Calculated properties

Compound  Space group  Case  Method  Remark  Result  measured
Mn2SSe  P3m1, #156  -  WC  not the ground state  net moment 2.4 μB/atom  -
Ge2InSbTe5  P-3m1  -  LDA  -  volume 28 Å³/atom  -
inverse perovskite Sc3AlC  -  -  PET-MAD-S 1.6 (machine-learned potential)  -  energy of formation -0.7 eV/atom  -
hcp copper  P6_3/mmc, #194  -  PBE  -  lowest optical phonon at the zone centre (negative if imaginary) 104.7 cm⁻¹  -
Co3Al  Pm-3m  -  SevenNet-l3i5 (machine-learned potential)  -  volume 11 Å³/atom  -
WMoSeTe2S  P3m1  +1.5% biaxial strain in the (0001) plane  r2SCAN  doubtful: it includes the strain energy of another functional's geometry  energy relative to the unstrained cell 0.956 meV/atom  -
Al2Ga2P3As  Pm  -  PBE  -  hole mass (harmonic mean over directions) 0.289 m_e  -
Ga2AlSb3  P3m1, #156  P3m1 order with 17% unlike pairs  PET-OMAD-S (machine-learned potential)  -  volume 29 Å³/atom  -
Cs2AgInI6  Fm-3m, #225  -  PBE  -  volume 43 Å³/atom  -
AuCu5I6  P3m1  -  MACE-MPA-0 (machine-learned potential)  -  lowest optical phonon at the zone centre (negative if imaginary) 14.51 cm⁻¹  -
D023 HfAl3  I4/mmm  at 10 GPa  r2SCAN  -  lattice constant a 3.879 Å; lattice constant c 16.61 Å; density 6.898 g/cm³; mean distance to the nearest neighbour 2.744 Å; shortest distance from Hf to its first shell of neighbours 2.745 Å; longest distance from Hf to its first shell of neighbours 2.906 Å  HfAl3 (I4/mmm) at ambient pressure: density = 6.31 g/cm³ (X-ray); HfAl3 (TiAl3 type (DO22), I4/mmm) at ambient pressure: a = 3.89 Å (high-temperature form)
Ag5VO4  Pmn2_1, #31  -  PBE+U  -  lattice constant a 7.893 Å; lattice constant b 6.170 Å; lattice constant c 6.637 Å  -